Simulation summary

## CrFeF6 [R-3]
r2SCAN+SOC results
remark: not the ground state; doubtful: it includes the strain energy of another functional's geometry
energy of mixing from CrF3 and FeF3 in the R-3c structure: -8.602 meV/atom